Calculated properties

compound; space group; case; functional; remark; cell volume per atom [Å³ per atom]
RuCo2; P-3m1; -; GGA-PBEsol; not the ground state; 11.5
TiNb5CN5; P3m1; pressurized to 8 GPa; r²SCAN; -; 10.4
AgSb2; P21/c; -; PBE+D4; -; 29.4
MgHg4S4Se; R3m; -; PW91; -; 26.9